Computed values

When the (101) surface of Cr3B2 in P4/mbm (5.1 Å film) is calculated with PBEsol (remark: doubtful), the DOS within ~0.2 eV of E_F is 0.751 states/eV per atom, the spin polarisation near the Fermi level is 2.82 % and the maximum spin magnetic moment on a single atom is 1.371 μ_B. We ran PBEsol on ZrPdIn2 in P4/mmm and found that its elastic-constant Debye temperature T_D is 281.5 K. When Ga2PAs in Pmc21 is calculated with HSE06, the elastic-constant Debye temperature T_D is 391.9 K. When the Fe_Ni defect (8-fold site) in Ni4Ti3 in R-3 (on 1 of 16 sublattice sites) is calculated with HSE06, the ΔE_sub is 1.23 eV. When a (010)-oriented surface of Al4GaP4As in Cm (d_slab = 7.8 Å) is calculated with WC+SOC, the EA is 4.34 eV. We ran PBEsol on the neutral Cl_Br defect in Li4Cl3Br in Pm-3m (32 atoms per supercell) and found that its average outward relaxation of the first-neighbor shell around the defect is -0.068 Å and its maximum atomic displacement in the host lattice is 0.068 Å. When a (001) slab of AgRu5Y6 (slab thickness ca. 7 Å, Miller indices {110} in the underlying cubic lattice, Os substitution at the outermost Ru positions) is calculated with LDA, the DOS within ~0.2 eV of E_F is 1.253 states/eV per atom. We ran PBEsol on the Cd_Pd defect in Pd2B in Pnnm (on 1 of 16 sublattice sites) and found that its ΔE_sub is 1.32 eV. We ran LDA on the (110) surface of MgGeN2 in I-42d (6.6 Å film) and found that its EA is 3.67 eV. We ran Stillinger-Weber (force field) on Cd6SSe4Te in C2 and found that its G_H is 30.08 GPa, its Hill-averaged Young's modulus is 75.82 GPa, its Poisson's ratio (Hill) is 0.260, its polycrystalline longitudinal sound velocity is 4.052 km s⁻¹, its transverse sound velocity v_t of the polycrystalline aggregate is 2.307 km s⁻¹ and its elastic-constant Debye temperature T_D is 251.0 K. We ran r2SCAN+SOC on Ir3La2MgGe4 in C222 and found that its DOS within ~0.4 eV of E_F is 0.532 states/eV per atom. We ran PBEsol+DMFT on a (110)-oriented surface of CrNb2Ta2N5 in I4mm (d_slab = 6.5 Å) (remark: not the ground state) and found that its largest paramagnetic-state d-shell local moment at long times is 3.636 μ_B and its largest equal-time local magnetic moment of any d shell is 3.777 μ_B.